First-principles data

At the DFT-r2SCAN level, an O atom (bonded to 2 In, 1 Ga and 1 Zn; to 2 In and 1 Ga without the defect; 3.99 Å from the defect) at interstitial H (charge +1; as a hydroxyl; nearest metals Zn at 2.4 Å, In at 2.5 Å, In at 2.7 Å, In at 2.7 Å and Zn at 3.6 Å) in InGaZnO$_{4}$ (amorphous, low density, 5.24 g/cm³) (remark: such values missed their lab check; a learned potential made the glass) shows a NQCC C_Q for ¹⁷O of -3.28 MHz and an asymmetry parameter η of the electric field gradient tensor of 0.46.